Calculated properties

r2SCAN run on NaOsO3 (Pnma), (100) surface, 10.7 Å film finished: work function = 5.20 eV
HSE06 run on orthorhombic Zr6N2O (Pnnm), (001) surface, slab thickness = 9.7 Å finished: work function = 2.86 eV
r2SCAN run on hexagonal CaCu2Si (P63/mmc), (10-10) surface, slab thickness = 3.5 Å finished: work function = 3.31 eV
HISS run on orthorhombic Ag2ZnF5 (Cmcm), (001) surface, slab thickness = 10.6 Å finished: work function = 7.88 eV
r2SCAN run on Sc4IrCu2Al (R-3m), (10-10) surface, 5.3 Å film finished: work function = 3.43 eV
r2SCAN run on orthorhombic V2TaNbO8 (Immm), (001) surface, slab thickness = 10.0 Å finished: work function = 5.02 eV
LDA run on gamma-MnO2 (C2/m), (001) surface, 6.0 Å film (remark: not the ground state) finished: work function = 6.91 eV [observed: MnO2 (β, P42/mnm): work function 5.38 eV (pyrolytic, high vacuum after heat treatment)]
HSE06 run on NiAu, slab model of the (001) surface, thickness of about 14 Å, with substitution of the outermost Au by Pd (remark: doubtful) finished: work function = 4.71 eV
r2SCAN run on CoAlCl6, neutral Co vacancy in a sheet, 32-atom cell finished: work function = 7.62 eV
HSE06 run on orthorhombic ZrPd2Cu (Pmmn), (001) surface, slab thickness = 9.7 Å finished: work function = 3.76 eV
PBEsol run on trigonal Cu4Zn3Al2 (P-3m1), (10-10) surface, slab thickness = 14.3 Å (remark: doubtful: the cells may differ in a second way, such as a distortion that only some of them made, so their differences needn't come from the stated change) finished: work function = 4.39 eV
PBEsol run on SrSc4Zn5, (110) film, about 7 Å thick (on the ordered crystal's own axes), with Na for the outermost Sr finished: work function = 3.74 eV
TASK run on orthorhombic Al3PAsSb (C2221), (100) surface, slab thickness = 8.7 Å finished: work function = 4.72 eV
r2SCAN run on tetragonal VW2 (I4/mmm), (001) surface, slab thickness = 13.9 Å finished: work function = 4.25 eV
LDA run on orthorhombic SrPdNiGa5 (Imm2), (010) surface, slab thickness = 7.1 Å finished: work function = 3.82 eV
mBEEF run on tetragonal RhCu (I41/amd), (101) surface, slab thickness = 9.9 Å finished: work function = 4.85 eV
LDA run on Ag4Al3, slab model of the (100) surface, slab thickness ca. 11 Å, Miller indices {211} referred to the underlying cubic lattice finished: work function = 4.65 eV
HSE06 run on tetragonal In2PAs (P4/mmm), (110) surface, slab thickness = 5.6 Å (remark: doubtful) finished: work function = 5.08 eV
LDA run on hexagonal Ta2MoN3 (P-62m), (10-11) surface, slab thickness = 9.7 Å finished: work function = 4.34 eV
LDA run on Os2B3 (P63/mmc), (10-10) surface, 7.6 Å film finished: work function = 5.47 eV
r2SCAN run on MnNi2Al3, (110) film, about 8 Å thick finished: work function = 4.75 eV
OFR2 run on Cu7Zn2, (10-10) film, about 12 Å thick finished: work function = 4.67 eV
HSE06 run on W4Rh5Zn (P4/mmm), (101) surface, 8.2 Å film finished: work function = 4.21 eV
LDA run on tetragonal WCo2Pt (I-4m2), (100) surface, slab thickness = 5.5 Å finished: work function = 5.18 eV
HSE06 run on monoclinic La8AuZn2 (C2/m), (010) surface, slab thickness = 7.8 Å finished: work function = 3.04 eV
rMGGAC run on monoclinic VMo4 (C2/m), (001) surface, slab thickness = 5.3 Å finished: work function = 3.71 eV
PBEsol run on tetragonal Y4AgZn (P4/mmm), (110) surface, slab thickness = 7.5 Å finished: work function = 3.13 eV
PBEsol run on rhombohedral Mg4Au2In (R-3m), (10-11) surface, slab thickness = 7.9 Å finished: work function = 3.48 eV
GAM run on YNi4ZnSn2 (R-3m), (11-20) surface, 6.3 Å film finished: work function = 4.15 eV
r2SCAN run on Ca2PdAu, slab model of the (010) surface, ca. 9 Å thick, in the ordered crystal's own setting finished: work function = 3.01 eV
r²SCAN+rVV10 run on rhombohedral TiCoAl2 (R-3m), (11-20) surface, slab thickness = 4.1 Å finished: work function = 4.07 eV
LDA run on Al2BiSbO8 (Cmmm), (100) surface, 9.6 Å film finished: work function = 7.17 eV